Crystal  Space group  System  Method  Remark  Result  observed
AlIn2Ga3Sb6  C222  -  r2SCAN  doubtful: it includes the strain energy of another functional's geometry  InGaSb2–AlGaSb2 mixing energy (C222 endmembers as reference) -7.695 meV per atom  -
VWMo2Si8  I-4m2  neutral Si vacancy (next to 2 Mo, 5 Si, 2 V and 1 W), 24-atom cell, from the pure elements  PW91  doubtful: it includes the strain energy of another functional's geometry  ΔEf 2.68 eV  -
CdZnS2  R3m, No. 160  (11-20) face, 5.9-Å-thick slab  PBEsol  -  nearest-neighbor distance averaged over all atoms 2.325 Å; z_max − z_min of the slab's atomic positions 4.410 Å; minimum interatomic distance 2.250 Å  -
SiGe  P3m1, No. 156  -  rSCAN  -  theoretical largest energy gap near the Fermi level 0.665 eV; theoretical energy separation between the highest filled and lowest empty states 0.665 eV  Si0.5Ge0.5 (alloy, amorphous): optical gap = 1.43 eV (film, hydrogenated a-Si,Ge:H, about 50 at.% Ge, magnetron sputtered, Tauc plot)
In4Ga2TeSe5  -  2D form  PBEsol  -  theoretical E_gap 1.13 eV  -
Na4Se5S  Cm, No. 8  -  HSE03  -  theoretical E_gap 1.27 eV  -
Bi2Sb4Se6Te3  C2/m, No. 12  2D form, 2-layer  PBE+D3(BJ)  -  valence band maximum below the vacuum level 5.20 eV  -
HfZrO4  I-4m2, No. 119  (100) face, 8.0-Å-thick slab  HSE06@PBE  -  theoretical E_gap 5.86 eV  -
Fe3Co2  R-3m, No. 166  (0001) face, 12.3-Å-thick slab  PBEsol  -  workfunction 4.47 eV  -
HgZnSeTe  R3m, No. 160  P_Te, 1 of 7 replaced  SevenNet-0 (machine-learned potential)  -  substitution energy 0.54 eV  -
CdZnAlGa3O8  Cm, No. 8  -  PBE  -  average electron effective mass 0.22 m0  -
InGaS2  R3m, No. 160  2D form, 2-layer  r2SCAN+rVV10  doubtful  E_vac − E_CBM 4.83 eV  -